Within LDA, the α-Zr2N2S(11-20) surface (thickness t = 7.2 Å) (remark: doubtful: it includes the strain energy of another functional's geometry) is found to have a surface energy γ of 1.9 J m⁻².
the AgSbTe2(110) surface (Fd-3m, #227) (thickness t = 9.0 Å) was studied in PET-OMAD-S (machine-learned potential), where its surface energy γ equals 0.2 J m⁻².
the orthorhombic YNiO3 perovskite(001) surface (thickness t = 7.7 Å) was studied in CHGNet 0.3.0 (machine-learned potential), where its surface energy γ equals 0.9 J m⁻².
Within HSE06, the CaTiO3(10-11) surface (R-3, #148) (thickness t = 4.4 Å) is found to have a surface energy γ of 0.9 J m⁻².
The (10-10) surface of LaRh2 (P63/mmc) (9.3 Å film) was studied in r2SCAN, where its surface energy γ equals 1.5 J m⁻².
the GaAl2P3(110) surface (Cmc21, #36) (thickness t = 7.6 Å) was studied in optB86b-vdW (remark: doubtful: it includes the strain energy of another functional's geometry), where its surface energy γ equals 1.0 J m⁻².
the InGa2Sb3(010) surface (Cmc21, #36) (thickness t = 11.4 Å) was studied in PBEsol, where its surface energy γ equals 0.4 J m⁻².
the CaRh2GaGe(100) surface (P4/nmm, #129) (thickness t = 4.1 Å) was studied in r2SCAN, where its surface energy γ equals 1.3 J m⁻².